GeO2 in P-3m1, No. 164; rVV10; min. optical phonon freq. at Γ (imag. as negative) 377.7 cm⁻¹
B6HfZr2 in P6/mmm, No. 191; MACE-MPA-0 (machine-learned potential); min. optical phonon freq. at Γ (imag. as negative) 178.3 cm⁻¹